DFT results

calcium aluminum germanide CaAl₂Ge₂ (P-3m1), (10-11) slab, slab: large | BEEF-vdW, on RPBE's structures | O adsorption energy (BEEF-vdW): -1.00 eV
ordered In₀.₅GaAl₀.₅O₃ (C2/c), (1 1 0) slab | r²SCAN | surface energy: 1.13 J m⁻²
L10 CuAu (P4/mmm), (1 0 1) slab | RPBE | energy of hydrogen adsorption with the revised Perdew–Burke–Ernzerhof (RPBE) functional: 0.19 eV | adsorption energy of OH calculated with the RPBE functional: 0.78 eV | ΔE_H* − ΔE_OH* from RPBE: -0.59 eV
Cs₂GeSe₃ (C2/m) | r²SCAN+rVV10 | atomic volume: 37.0 Å3/atom